| formula | space group | method | result | measured |
|---|---|---|---|---|
| Cs$_{2}$TlCuF$_{6}$ | Fm-3m | r²SCAN | E(lowest non-FM order) − E(FM) -56 meV per magnetic atom | - |
| CsVN$_{2}$ | Fd-3m | HSE | computed band gap E$_{g}$ 1.28 eV | - |
| Ni$_{7}$O$_{8}$ | C2/m | r2SCAN+U | density ρ 6.29 g/cm³; formation energy with respect to competing phases 46 meV/atom | - |
| Ba2Ca3Cu4HgO10 | P4/mmm | r²SCAN | largest atom-resolved magnetic moment 0.47 μB; spontaneous magnetization 0.00 T; E(lowest non-FM order) − E(FM) -40 meV per magnetic atom | - |
| Li2CaTa2O7 | I4/mmm | r²SCAN | bulk modulus 122 GPa | - |
| CaFe$_{2}$Si$_{2}$ | I4/mmm | r²SCAN | G 56 GPa; elastic modulus 143 GPa | - |
| Na$_{2}$GeOSe$_{2}$ | Cmc2$_{1}$ | r2SCANh | average volume per atom 22.9 A^3/atom | - |
| RuAl$_{2}$ | I4/mmm | GGA-PBEsol | density ρ 6.27 g/cm³; density of states at the Fermi energy 0.08 per eV per atom | RuAl2 (Fddd): density = 6.206 g/cm³ (X-ray) |